optB88-vdW//rev-vdW-DF2 run on HCN* dissociation to CH* + N* over Si-precovered, Si-terminated tetragonal MoSi2(112) (16.9 adatoms/nm²), 1.24 nm² cell (remark: not checked against measurements; the surface itself rearranges; the layer rearranges into a lower form than its reference; the layer has a lower arrangement that the search missed) finished: reaction energy (each species adsorbed separately) = -0.43 eV
rev-vdW-DF2 run on HF* → F* + H* on F-precovered Ru(0001) (9.8 F atoms/nm²), 1.02 nm² cell (remark: not checked against measurements; an adsorbed state may be short-lived) finished: reaction energy (each species adsorbed separately) = 0.47 eV
RPBE//rev-vdW-DF2 run on surface decomposition of AlBr2* to AlBr* + Br* on the Al termination of Al3Ti(110) (remark: this method puts whole depositions too far uphill) finished: reaction energy (each species adsorbed separately) = 0.24 eV
rev-vdW-DF2 run on the reaction CH3C(CH2)N* → CH3C(CH)N* + H* on Mo(321) (remark: not checked against measurements) finished: reaction energy (each species adsorbed separately) = -0.55 eV
RPBE//r2SCAN+rVV10 run on (111) surface of silicon with one H atop every top-layer Si atom, etch step (*Si)SiF3 + F2(g) → *SiF + SiF4(g) (F2 breaking the last Si-Si back bond), 1.15 nm² cell (remark: not checked against measurements) finished: reaction energy (from the separated reactants to the separated products) = -7.52 eV
RPBE//rev-vdW-DF2 run on CH2CH(O)CHCH* + O* → CH2CH(O)CHC* + OH* on Ir(111) (remark: not checked against measurements) finished: reaction energy (each species adsorbed separately) = -0.17 eV
rev-vdW-DF2//r2SCAN+rVV10 run on bare W(110), reaction MoCl5 → MoCl4* + Cl* at a full inhibitor layer of pentanenitrile (bound by BuCN → C5H8N* + ½ H2; 2.7 per nm²), less one molecule per cell,, 1.48 nm² cell (remark: not checked against measurements; other bonds change too) finished: reaction energy (from the separated reactants to the adsorbed products) = -5.75 eV
r2SCAN+rVV10 run on amorphous Al2O3, reaction Al-O + HF → Al-F + H-O of one molecule with one Al-O bond, lowest found in a search over such bonds (remark: this method missed its lab check on reaction energies; a learned potential made the glass; the search is unsure in glasses with a metal; the attacked bond doesn't fully break) finished: reaction energy (from the free gas and the empty glass, negative if favourable) = -1.59 eV
rev-vdW-DF2 on r2SCAN+rVV10 geometries run on amorphous-phase SiO2, reaction Si-O + HF → Si-F + H-O of one molecule with one Si-O bond, at one 1.63 Å bond picked as typical, with the attacked Si bonded to 4 O, and the leaving O to 2 Si at an angle of 126° to the bond (remark: the same calculation in r2SCAN+rVV10 missed its lab check on reaction energies; a learned potential made the glass) finished: reaction energy (from the free gas and the empty glass, negative if favourable) = 0.21 eV
RPBE//rev-vdW-DF2 run on scission of CH2OH* into CHOH* and H* on Si-terminated MnP-type RhSi(011) (cell axes ordered b < a < c) (remark: not checked against measurements) finished: reaction energy (each species adsorbed separately) = 0.53 eV
optB88-vdW//rev-vdW-DF2 run on bond scission in adsorbed SiCl2 yielding SiCl* + Cl* on the Si/Ti-terminated (131) plane of the C54 polymorph of TiSi2 (Miller indices for a < b < c) (remark: not checked against measurements) finished: reaction energy (each species adsorbed separately) = -0.27 eV
rev-vdW-DF2//r2SCAN+rVV10 run on H/4H-SiC(0001) (one H on every first-layer Si), reaction Si-H* + MoO2Cl2 → Si-Cl* + MoHO2Cl, 0.98 nm² cell (remark: not checked against measurements; on the hexagonally stacked one of this polytype's two terraces) finished: reaction energy (from the separated reactants to the adsorbed products) = 0.18 eV, reaction energy (from the separated reactants to the separated products) = 0.40 eV, desorption energy of the gaseous product = 0.23 eV
rev-vdW-DF2 run on Rh(111) surface reaction step RhCl(PF3)2(s) + BH2(s) → Rh(PF3)2(s) + BH2Cl(s), with (s) denoting an adsorbed surface species (remark: this method puts whole depositions too far uphill) finished: reaction energy (each species adsorbed separately) = 0.32 eV
RPBE//rev-vdW-DF2 run on reaction iPr-amd* + O* → CH3CH(CH3)NC(CH3)NC(CH3)CH3* + OH* on Cu(111), iPr-amd: N,N'-diisopropylacetamidinate (remark: not checked against measurements) finished: reaction energy (each species adsorbed separately) = 0.41 eV
optB88-vdW//r2SCAN+rVV10 run on amorphous Si3N4 with 4.3 NH2 and 4.3 NH per nm², reaction Ru(dmbd)(CO)3 → Ru(dmbd)(CO)2* + CO (Ru(dmbd)(CO)3 = tricarbonyl(2,3-dimethylbutadiene)ruthenium) at a full inhibitor layer of acetylacetone (enol) (bound by Hacac + NH2* → C5H7O2* + NH3; 3.4 per nm²), less one molecule per cell,, 1.16 nm² cell (remark: not checked against measurements; a spectator ligand has slipped on or left its metal; its edge-sharing tetrahedra may be unusually reactive; one patch of a glass that a learned potential made; the slab has a lower form) finished: reaction energy (from the separated reactants to the separated products) = 1.92 eV
RPBE//rev-vdW-DF2 run on reaction Al(N(CH3)2)(Me-amd)* → Al(Me-amd)* + N(CH3)2* on Al-terminated RuAl(100), Me-amd: N,N'-dimethylacetamidinate (remark: this method puts whole depositions too far uphill) finished: reaction energy (each species adsorbed separately) = 0.32 eV